{"formula": "α-aluminum oxide", "case": "osmium on the aluminum site, charge +3, spin 1, about C1 symmetry, nucleus: O with 1 Os at 1.83 Å and 3 Al at 1.93 to 2.17 Å, 1.83 Å from the atom with the most spin", "xc": "HSE06", "isotropic ¹⁷O HFCC [MHz]": -2.57, "anisotropic ¹⁷O hyperfine coupling constant b (A∥ = a + 2b) [MHz]": -9.03, "Voronoi spin population of the atom [electrons]": 0.092, "s contribution to the site's PAW-sphere spin magnetisation [electrons]": 0.001, "net p-electron spin within the atom's projector augmented-wave sphere [electrons]": 0.059}